First-principles data

Q: What does binary-encounter-Bethe (BEB) theory on G0W0 levels//ωB97X-D3(BJ) give for gaseous HfCpCl2 (name: dichloro(cyclopentadienyl)hafnium) (remark: not checked against measurements)?
A: The total electron impact ionisation cross-section at 50 eV is 22.4 Å², the total electron impact ionisation cross-section at 70 eV is 23.3 Å², the total electron impact ionisation cross-section at 100 eV is 22.3 Å², the total electron impact ionisation cross-section at 200 eV is 17.3 Å², the total electron impact ionisation cross-section at 500 eV is 9.97 Å² and the total electron impact ionisation cross-section at 1000 eV is 6.00 Å².

Q: What does binary-encounter-Bethe (BEB) theory on G0W0 levels//ωB97X-D3(BJ) give for gaseous InMe2(NiPr2) (name: (diisopropylamido)dimethylindium) (remark: not checked against measurements)?
A: The total electron impact ionisation cross-section at 50 eV is 30.4 Å², the total electron impact ionisation cross-section at 70 eV is 32.0 Å², the total electron impact ionisation cross-section at 100 eV is 31.0 Å², the total electron impact ionisation cross-section at 200 eV is 24.6 Å², the total electron impact ionisation cross-section at 500 eV is 14.5 Å² and the total electron impact ionisation cross-section at 1000 eV is 8.79 Å².

Q: What does binary-encounter-Bethe (BEB) theory on G0W0 levels//ωB97X-D3(BJ) give for gaseous Mo(NtBu)(NMe2) (name: (tert-butylimido)(dimethylamido)molybdenum) (remark: not checked against measurements)?
A: The total electron impact ionisation cross-section at 50 eV is 28.4 Å², the total electron impact ionisation cross-section at 70 eV is 29.6 Å², the total electron impact ionisation cross-section at 100 eV is 28.6 Å², the total electron impact ionisation cross-section at 200 eV is 22.5 Å², the total electron impact ionisation cross-section at 500 eV is 13.1 Å² and the total electron impact ionisation cross-section at 1000 eV is 7.91 Å².

Q: What does binary-encounter-Bethe (BEB) theory on G0W0 levels//ωB97X-D3(BJ) give for gaseous Mo(CO)2(PMe3) (name: dicarbonyl(trimethylphosphine)molybdenum) (remark: not checked against measurements)?
A: The total electron impact ionisation cross-section at 50 eV is 27.2 Å², the total electron impact ionisation cross-section at 70 eV is 28.4 Å², the total electron impact ionisation cross-section at 100 eV is 27.4 Å², the total electron impact ionisation cross-section at 200 eV is 21.6 Å², the total electron impact ionisation cross-section at 500 eV is 12.6 Å² and the total electron impact ionisation cross-section at 1000 eV is 7.65 Å².

Task: estimate the binary-encounter-Bethe (BEB) theory on G0W0 levels//ωB97X-D3(BJ) result for gaseous Ru(EtCp)Me(CO) (name: carbonyl(ethylcyclopentadienyl)(methyl)ruthenium) (remark: not checked against measurements).
Answer: total electron impact ionisation cross-section at 50 eV 29.7 Å², total electron impact ionisation cross-section at 70 eV 31.3 Å², total electron impact ionisation cross-section at 100 eV 30.4 Å², total electron impact ionisation cross-section at 200 eV 24.2 Å², total electron impact ionisation cross-section at 500 eV 14.3 Å² and total electron impact ionisation cross-section at 1000 eV 8.67 Å²

Q: What does binary-encounter-Bethe (BEB) theory on Hartree-Fock orbitals with an ωB97M-V threshold give for gaseous Zr(SiMe3)(OMe)3 (name: trimethoxo(trimethylsilyl)zirconium) (remark: not checked against measurements)?
A: The total electron impact ionisation cross-section at 50 eV is 27.6 Å², the total electron impact ionisation cross-section at 70 eV is 29.4 Å², the total electron impact ionisation cross-section at 100 eV is 28.8 Å², the total electron impact ionisation cross-section at 200 eV is 23.1 Å², the total electron impact ionisation cross-section at 500 eV is 13.6 Å² and the total electron impact ionisation cross-section at 1000 eV is 8.30 Å².

Q: What does binary-encounter-Bethe (BEB) theory on G0W0 levels//ωB97X-D3(BJ) give for gaseous aniline (remark: not checked against measurements)?
A: The total electron impact ionisation cross-section at 50 eV is 16.2 Å², the total electron impact ionisation cross-section at 70 eV is 17.0 Å², the total electron impact ionisation cross-section at 100 eV is 16.5 Å², the total electron impact ionisation cross-section at 200 eV is 13.0 Å², the total electron impact ionisation cross-section at 500 eV is 7.59 Å² and the total electron impact ionisation cross-section at 1000 eV is 4.60 Å².

Task: estimate the binary-encounter-Bethe (BEB) theory on G0W0 levels//ωB97X-D3(BJ) result for gaseous YCl (name: yttrium monochloride) (remark: not checked against measurements).
Answer: total electron impact ionisation cross-section at 50 eV 9.98 Å², total electron impact ionisation cross-section at 70 eV 9.71 Å², total electron impact ionisation cross-section at 100 eV 8.87 Å², total electron impact ionisation cross-section at 200 eV 6.50 Å², total electron impact ionisation cross-section at 500 eV 3.62 Å² and total electron impact ionisation cross-section at 1000 eV 2.15 Å²

Task: estimate the binary-encounter-Bethe (BEB) theory on G0W0 levels//ωB97X-D3(BJ) result for gaseous FeF(CO)2 (name: dicarbonylfluoroiron) (remark: not checked against measurements; a ground state's spin is unsure).
Answer: total electron impact ionisation cross-section at 50 eV 9.40 Å², total electron impact ionisation cross-section at 70 eV 10.7 Å², total electron impact ionisation cross-section at 100 eV 11.2 Å², total electron impact ionisation cross-section at 200 eV 10.0 Å², total electron impact ionisation cross-section at 500 eV 6.61 Å² and total electron impact ionisation cross-section at 1000 eV 4.21 Å²

Q: What does binary-encounter-Bethe (BEB) theory on G0W0 levels//ωB97X-D3(BJ) give for gaseous Fe(C4H6) (name: (butadiene)iron) (remark: not checked against measurements)?
A: The total electron impact ionisation cross-section at 50 eV is 14.2 Å², the total electron impact ionisation cross-section at 70 eV is 15.0 Å², the total electron impact ionisation cross-section at 100 eV is 14.8 Å², the total electron impact ionisation cross-section at 200 eV is 12.1 Å², the total electron impact ionisation cross-section at 500 eV is 7.43 Å² and the total electron impact ionisation cross-section at 1000 eV is 4.60 Å².

Q: What does binary-encounter-Bethe (BEB) theory on G0W0 levels//ωB97X-D3(BJ) give for gaseous SiMe(OEt)2 (name: diethoxo(methyl)silicon) (remark: not checked against measurements)?
A: The total electron impact ionisation cross-section at 50 eV is 20.2 Å², the total electron impact ionisation cross-section at 70 eV is 21.6 Å², the total electron impact ionisation cross-section at 100 eV is 21.1 Å², the total electron impact ionisation cross-section at 200 eV is 16.9 Å², the total electron impact ionisation cross-section at 500 eV is 9.93 Å² and the total electron impact ionisation cross-section at 1000 eV is 6.03 Å².

Q: What does binary-encounter-Bethe (BEB) theory on G0W0 levels//ωB97X-D3(BJ) give for gaseous Sn(NMe2) (name: (dimethylamido)tin) (remark: not checked against measurements)?
A: The total electron impact ionisation cross-section at 50 eV is 13.5 Å², the total electron impact ionisation cross-section at 70 eV is 13.6 Å², the total electron impact ionisation cross-section at 100 eV is 12.8 Å², the total electron impact ionisation cross-section at 200 eV is 9.65 Å², the total electron impact ionisation cross-section at 500 eV is 5.47 Å² and the total electron impact ionisation cross-section at 1000 eV is 3.27 Å².